Q: What does rev-vdW-DF2 give for the (10-10) surface of NaN3 [R-3m] (5.3 Å film)?
A: The VBM depth below vacuum is 4.3 eV.

Task: estimate the BEEF-vdW result for a freestanding sheet of 1T-PdSe2 (2 layers thick).
Answer: density of states within about 0.2 eV of the Fermi energy 0.436 states/eV per atom

Task: estimate the DFT-PBEsol result for Cs3 La2 Na1 O12 Ru2 [P-4m2, No. 115].
Answer: volume 16 Å^3/atom

Task: estimate the r2SCAN+rVV10 result for a neutral Cu-on-Ni antisite in CuCoNiS4 [Imma] (28-atom cell, from the pure elements).
Answer: E_f 1.4 eV

Task: estimate the DFT (LDA) result for ScCu5Ga6Si [P1] (far pair).
Answer: density of states within about 0.4 eV of the Fermi energy 0.276 states/eV per atom

Q: What does PET-OMat-S (machine-learned potential) give for a Ta-for-Co substitution in B2 CoGa [Pm-3m, No. 221] (sublattice concentration 1/16)?
A: The substitution energy is 1.7 eV.

Q: What does r2SCAN-L give for a (1 0 0)-oriented surface of Ga2 Hf1 [Cmmm, No. 65] (7.9-Å-thick slab) (remark: doubtful: it includes the strain energy of another functional's geometry)?
A: The surface formation energy is 1.5 J/m².

Q: What does r2SCAN+rVV10 give for a Ge-for-B substitution (site 2 of 2) in B4 O7 Sr1 [Pmn21, No. 31] (sublattice concentration 1/16) (remark: doubtful: the cell isn't fully relaxed)?
A: The total magnetic moment per cell is 1 μB and the maximum spin magnetic moment on a single atom is 0.171 μB.